crystal, space group, system, functional, shear modulus G [GPa], modulus of elasticity [GPa], lab value
hexagonal Ta2CrB6, P6/mmm, -, r²SCAN, 210.9, 504, -
Ba(N3)2, P21/m, -, r2SCAN+rVV10, 12, 32, -
Ag3Au2In5Se10, P1, -, r2SCAN+rVV10, 10.8, 29.6, -
trigonal Co2CuBe3, P-3m1, -, r²SCAN, 132, 324, -
cubic KEuW2O6, Fm-3m, -, r²SCAN, 107, 276, -
tetragonal MnAu2, I4/mmm, -, r²SCAN, 33, 92, -
tetragonal Na2PtPb4, P4/mmm, -, r²SCAN, 13, 34, -
Li2TlBO4, I-42m, -, r²SCAN, 59, 150, -
NaTa2O4Cl3, I4/mmm, -, r2SCAN+rVV10, 33, 83, -
cubic PdSn2, Fm-3m, -, r²SCAN, 23, 64, -
monoclinic Hg3IBr5, Cc, -, r2SCAN+rVV10, 7, 17, -
tetragonal HfCu2Si2, I4/mmm, without spin polarization, r²SCAN, 71, 186, -
GdPt, Pnma, -, PBE, 31, 84, -
trigonal KMgBe3N3, P-31m, -, r2SCAN+rVV10, 69, 171, -
rhombohedral magnesium metastannate (MgSnO3), R3c, -, PBE, 86, 217, -
tetragonal Ni5Al3Si2, I4/m, -, PBE, 56.4, 153, -
LaNi2In, Pmma, -, r²SCAN, 28.1, 76, -
cubic BaThAs2, Fd-3m, -, r2SCAN+rVV10, 39, 97.3, -
C54 TiSi2, Fddd, -, r²SCAN, 122, 287, "shear modulus = 115 GPa, Young's modulus = 265 GPa"
hexagonal Y3NiIr2Sn3, P-62m, without spin polarization, r²SCAN, 36, 99, -
rhombohedral Tl3BiTe3, R3m, -, r2SCAN+rVV10, 6, 16, -
LiCrS2, P-3m1, -, r²SCAN, 45, 110, -
hexagonal GdCd2, P6/mmm, -, r²SCAN, 31, 79, -
orthorhombic LaCuZn2, Cmcm, -, PBE, 24, 65, -